When ordered ZnTe0.8Se0.2 in P3m1 is calculated with r2SCAN, the heat of formation is -0.60 eV per atom.
We ran r2SCANh, of the electrons alone, at long wavelengths on perovskite neodymium gallate and found that its birefringence is 0.035 and its refraction index is 2.065.
When Cd2CuGaTe4 in I-4 is calculated with HSEsol, the computed band gap is 1.29 eV.
When the (102) surface of Bi4O4Se3 in Amm2 is calculated with r2SCAN, the surface energy γ is 0.42 J/m2.
When Ca3Al2O6 in R-3 is calculated with r2SCAN, the average sound velocity vm is 4.80 km/s, the maximum sound velocity over all directions is 8.26 km/s, the minimum sound velocity over all directions is 4.06 km/s, the longitudinal acoustic impedance of the polycrystalline aggregate is 23.7 MRayl and the Cahill–Watson–Pohl κL,min at T = 300 K is 1.26 W/m·K.
When the (100) surface of HoRh2P2 in P4/nmm is calculated with r2SCAN, the surface energy γ is 1.14 J/m2.
When Zn5Te4S in I-4 is calculated with r2SCAN+rVV10, the B0 is 57 GPa.
We ran r2SCAN on Cr2GaMn3 in P-3m1 and found that its heat of formation is -0.09 eV per atom.
When DySiTi in P4/nmm is calculated with r2SCAN, the heat of formation is -0.74 eV per atom.
We ran r2SCAN on Be2Co in Cmcm and found that its RMS Fermi velocity vF,rms is 5.01 10⁵ m/s.
When Mg3Mo4Na2O16 in P1 is calculated with r2SCAN, the volume is 14.3 Å³/atom.
When CrB-type yttrium monosilicide is calculated with G0W0 from r2SCAN, the G0W0 electron lifetime at 2 eV is 6.43 fs, the inelastic mean free path (IMFP) of 2 eV electrons from G₀W₀ is 4.1 nm, the inelastic mean free path (IMFP) of 5 eV electrons from G₀W₀ is 0.9 nm, the G0W0 quasiparticle lifetime of holes 2 eV below the Fermi level is 7.8 fs and the hot-hole inelastic mean free path λh at 2 eV from one-shot GW is 1.9 nm.
We ran strained cells' stresses (r2SCAN+rVV10) on Cd2SnGeP4 in I-4 and found that its longitudinal modulus used as AMSET input is 118 GPa.
When AgBO4Zn2 in I-42m is calculated with G0W0 from r2SCAN, with spin-orbit coupling where it matters, at 300 K, the G0W0 electron density-of-states effective mass is 0.29 m_e.
We ran HSEsol on Ge3Te4 in R-3m and found that its heat of formation is -0.03 eV per atom.
We ran r2SCAN+rVV10 on Cu2GeS2Te in Imm2 and found that its theoretical density is 5.27 g/cm3, its energy relative to the most stable decomposition products is 25 meV per atom and its atomisation energy per atom is 3.79 eV per atom.